{"compound": "clean (100)-oriented TiN surface", "system": "reaction Ru(EtCp)2 → C14H17Ru* + H* (by C-H scission, on the surface's metal atoms; Ru(EtCp)2 = bis(ethylcyclopentadienyl)ruthenium) at a full inhibitor layer of butanal (bound by butanal → C4H7O* + ½ H2; 5.6 per nm²), supercell area of 1.78 nm²", "method": "r²SCAN+rVV10", "remark": "not checked against measurements", "reaction energy (from the separated reactants to the adsorbed products) [eV]": 2.11}
{"compound": "a-Si3N4 surface model with 4.3 NH2 sites and 4.3 NH sites per nm²", "system": "etch step (*N)3Si(NH2) + HF(g) + H2O(g) → (*N)3SiF + H2O(g) + NH3(g) (HF replacing NH2, with H2O as the proton's relay), initial d(Si-N) = 1.73, 1.73, 1.79, 1.79 Å at the reacting Si, 1.73 Å bond broken, cell area 1.16 nm²", "method": "HSE06-D3(BJ)//r²SCAN+rVV10", "remark": "not checked against measurements; its edge-sharing tetrahedra may be unusually reactive; one patch of a glass that a learned potential made; one site of one small amorphous model; the surface is metastable, as it has a lower form", "reaction energy (from the separated reactants to the separated products) [eV]": -0.96, "reaction energy (from the separated reactants to the adsorbed products, before desorption) [eV]": -1.98, "desorption energy of both gaseous products [eV]": 1.02}
{"compound": "W(110) with 0.9 Cl per nm² on its terrace", "system": "etch step *WCl5 + *Cl → WCl6(g) (the W is an adatom, and takes Cl from the terrace), 1.13 nm² cell", "method": "r²SCAN+rVV10", "remark": "not checked against measurements; the initial surface has a lower form", "reaction energy (to the separated products) [eV]": 7.60, "reaction energy (to the adsorbed product in its lowest form found) [eV]": 3.78}
{"compound": "CH3CCHC(CH3)O* + O* → CH3CCHC(CH2)O* + OH* step on the (110) surface of Mo", "method": "rev-vdW-DF2", "remark": "not checked against measurements", "reaction energy (each species adsorbed separately) [eV]": 0.56}
{"compound": "amorphous Al2O3 surface bearing 7.2 OH groups per nm²", "system": "reaction [C6H4N3]* + MoO2Cl2 → Cl* + [C6H4N3]MoO2Cl at a full inhibitor layer of benzotriazole (bound by benzotriazole + OH* → C6H4N3* + H2O; 3.6 per nm²), supercell area of 1.11 nm²", "method": "ωB97M-V//r²SCAN+rVV10", "remark": "not checked against measurements; one patch of a glass that a learned potential made; the slab has a lower form", "reaction energy (from the separated reactants to the adsorbed products) [eV]": -0.32, "reaction energy (from the separated reactants to the separated products) [eV]": 0.96}
{"compound": "Ir(111) surface reaction step IrF6(s) + Si(CH3)3(s) → IrF5(s) + SiF(CH3)3(s), with (s) denoting an adsorbed surface species", "method": "optB88-vdW//rev-vdW-DF2", "remark": "this method puts whole depositions too far uphill", "reaction energy (each species adsorbed separately) [eV]": -1.35}
{"compound": "wurtzite-type CoO(0001) surface with a bridging OH coverage of 5.7 nm⁻² (model of the native oxide of Co)", "system": "reaction C5H7O2* + H2 → Hacac + H* at a full inhibitor layer of acetylacetone (enol) (bound by Hacac + OH* → C5H7O2* + H2O; 2.8 per nm²), supercell area of 1.40 nm²", "method": "rev-vdW-DF2//r²SCAN+rVV10", "remark": "r2SCAN+rVV10 missed its lab check on layers' densities and losses; this method nearly closes the oxide's gap", "reaction energy (from the separated reactants to the adsorbed products) [eV]": 0.84, "reaction energy (from the separated reactants to the separated products) [eV]": 1.40, "reaction energy (from the separated reactants to the separated products, with the surface annealed) [eV]": 1.10, "desorption energy of the gaseous product [eV]": 0.56}
{"compound": "splitting of branched (star) C4* into C* and CCC* on RuAl(100) terminated by Al atoms", "system": "star-C4: three bare carbon atoms around a fourth", "method": "optB88-vdW//rev-vdW-DF2", "remark": "not checked against measurements", "reaction energy (each species adsorbed separately) [eV]": -1.39}